Calculated properties

LuCuO2 in No. 194
functional: r²SCAN
compression modulus: 139 GPa

RuO4 in No. 15
functional: r2SCAN+D3(BJ)
electron band mass: 2.37 mₑ